Calculated properties

At the DFT-r2SCAN level, Sc$_2$NbN$_3$ (scandium niobium nitride) (space group Pnma, orthorhombic) shows a reflectance at 450 nm of 12 %, a reflectance at 550 nm of 47 %, a reflectance at 633 nm of 74 % and a reflectance at 650 nm of 76 %. At the DFT-r2SCAN level, Sr$_2$PdPtN (strontium palladium platinum nitride) (space group P4/mmm, tetragonal) shows a reflectance at 450 nm of 50 %, a reflectance at 550 nm of 53 %, a reflectance at 633 nm of 52 % and a reflectance at 650 nm of 53 %.